HISS predicts that a (100) slab of VMo4 intermetallic in C2/m (18.9 Å film) has an average DOS within approximately ±0.2 eV of the Fermi level of 0.435 states/eV per atom.

PBEsol predicts that a (100) slab of YZn2Ga2 intermetallic in P4/nmm (8.1 Å film) has an average DOS within approximately ±0.2 eV of the Fermi level of 0.482 states/eV per atom.

r2SCAN predicts that the (001) surface of Zr2Ti2N3 in C2/m (5.1 Å film) has an average DOS within approximately ±0.2 eV of the Fermi level of 0.828 states/eV per atom.

PBEsol predicts that Ag2CuSbTe4(100) surface in I-42m (6.2 Å film) has an average DOS within approximately ±0.2 eV of the Fermi level of 0.573 states/eV per atom.